First-principles data

At the DFT-PBEsol level, ZrWC (P3m1) shows a volume of 14 Å³/atom. At the DFT-PBEsol level, B3Sn (R-3m) shows a density of 5.295 g/cm³, a mean distance to the nearest neighbour of 1.895 Å, a lattice constant a of 6.640 Å, a lattice constant c of 7.448 Å and a mean distance from the B site to its 2 nearest neighbours of 1.758 Å. At the DFT-PBEsol level, Ag2CdS2 (P-3m1) shows an elastic constant C44 of 30.12 GPa and a Poisson's ratio (Hill average) of 0.438. According to DFT-PBEsol, AlIn2N3 (I-4m2) (+2.4% axial strain in the [001] direction) has an energy relative to the unstrained cell of 2.576 meV/atom and a uniaxial stress, positive in tension of 2.670 GPa.